DFT results

At the r2SCAN+rVV10 level, MnMoCl6 (R-3) shows a magnetic moment of 0.4 μB per atom.
According to r2SCAN, orthorhombic B5P3S3 (#25) has a magnetic moment of 0.0 μB per atom.
At the r2SCAN level, CaH(NH2) (Pnma) shows a magnetic moment of 0.0 μB per atom.
According to r2SCAN+U+rVV10, VTcBr6 (R-3) has a magnetic moment of 0.0 μB per atom.